{"formula": "CsSnSb", "sg": "Pnma", "xc": "r2SCAN", "magnetic moment [μB per atom]": 0.0}
{"formula": "NiSc2RuTe2", "sg": "I-42d", "xc": "r2SCAN+rVV10", "magnetic moment [μB per atom]": 0.0}
{"formula": "rhodium tungsten oxide Rh2WO6", "sg": "P-31m, trigonal", "xc": "r2SCAN", "magnetic moment [μB per atom]": 0.0}
{"formula": "FeB2O4", "sg": "I-42d, tetragonal", "xc": "r2SCAN+U", "remark": "the magnetic order is undecided", "magnetic moment [μB per atom]": 0.2}
{"formula": "scandium nitride Sc3N2", "sg": "P-3m1, trigonal", "xc": "r2SCAN+D4", "magnetic moment [μB per atom]": 0.0}
{"formula": "CsRbNi2Cr3O12", "sg": "P213", "xc": "r2SCAN+U", "remark": "the magnetic order is undecided", "magnetic moment [μB per atom]": 0.1}
{"formula": "iron tetrafluoride (FeF4)", "sg": "I4_1md, tetragonal", "xc": "HSE06", "magnetic moment [μB per atom]": 0.0}
{"formula": "U2Fe3Co", "sg": "R-3m", "xc": "r2SCAN", "magnetic moment [μB per atom]": 0.3}
{"formula": "HfO2", "sg": "P42/nmc", "xc": "r2SCAN", "magnetic moment [μB per atom]": 0.0}
{"formula": "magnesium tantalum oxide MgTa3O8", "sg": "Immm, orthorhombic", "xc": "r2SCAN", "remark": "the magnetic order is undecided", "magnetic moment [μB per atom]": 0.1}
{"formula": "Ru-Bi compound RuBi3", "sg": "Im-3, cubic", "xc": "r2SCAN", "magnetic moment [μB per atom]": 0.0}
{"formula": "Al2Ge2S7", "sg": "Imm2, orthorhombic", "xc": "r2SCAN+rVV10", "magnetic moment [μB per atom]": 0.0}
{"formula": "tungsten sulfide W3S4", "sg": "R-3, rhombohedral", "xc": "r2SCAN", "magnetic moment [μB per atom]": 0.0}
{"formula": "La4O4S3", "sg": "Amm2, orthorhombic", "xc": "r2SCAN", "magnetic moment [μB per atom]": 0.0}
{"formula": "anatase (titania)", "xc": "r2SCAN+U", "magnetic moment [μB per atom]": 0.0}
{"formula": "molybdenum technetium silicide MoTcSi", "sg": "P-62m, hexagonal", "xc": "r2SCAN", "magnetic moment [μB per atom]": 0.0}
{"formula": "LuRhGe2", "sg": "Pnma", "xc": "r2SCAN", "magnetic moment [μB per atom]": 0.0}
{"formula": "potassium bismuth oxide K23Bi9O24", "sg": "Cm, monoclinic", "xc": "r2SCAN+rVV10", "magnetic moment [μB per atom]": 0.0}
{"formula": "Li-Ir-Cu compound Li4IrCu", "sg": "P6/mmm, hexagonal", "xc": "r2SCAN", "magnetic moment [μB per atom]": 0.0}
{"formula": "chromium titanium oxide CrTiO3", "sg": "C2, monoclinic", "xc": "r2SCAN+U", "magnetic moment [μB per atom]": 0.0}
{"formula": "Sr6PbFe4O10Cl6", "sg": "P4/mmm", "xc": "r2SCAN+U", "magnetic moment [μB per atom]": 0.0}
{"formula": "Ba2LaAs2I", "sg": "P-3m1, trigonal", "xc": "HSE06", "magnetic moment [μB per atom]": 0.0}
{"formula": "K2MgH4", "sg": "I4/mmm", "xc": "r2SCAN+rVV10", "magnetic moment [μB per atom]": 0.0}
{"formula": "Ag2MgSiTe4", "sg": "I-4, tetragonal", "xc": "r2SCAN", "magnetic moment [μB per atom]": 0.0}
{"formula": "scandium gold antimonide Sc3Au3Sb4", "sg": "I-43d, cubic", "xc": "r2SCAN", "magnetic moment [μB per atom]": 0.0}
{"formula": "sodium nickel fluoride NaNiF5", "sg": "P2_12_12_1, orthorhombic", "xc": "r2SCAN", "magnetic moment [μB per atom]": 0.0}
{"formula": "Li2SrSiTe4", "sg": "Pnma", "xc": "r2SCAN+rVV10", "magnetic moment [μB per atom]": 0.0}
{"formula": "yttrium niobium boride YNbB4", "sg": "P6/mmm, hexagonal", "xc": "r2SCAN", "magnetic moment [μB per atom]": 0.0}
{"formula": "cesium manganese gallium fluoride CsMnGaF7", "sg": "C2, monoclinic", "xc": "r2SCAN+U", "remark": "the magnetic order is undecided", "magnetic moment [μB per atom]": 0.4}
{"formula": "YBi2O3Cl3", "sg": "P4/nmm, tetragonal", "xc": "HSE06", "magnetic moment [μB per atom]": 0.0}
{"formula": "zirconium titanium nitride Zr2TiN4", "sg": "Pnma, orthorhombic", "xc": "HSEsol", "magnetic moment [μB per atom]": 0.0}
{"formula": "Ca6Sn2NH", "sg": "Fm-3m, cubic", "xc": "r2SCAN", "magnetic moment [μB per atom]": 0.0}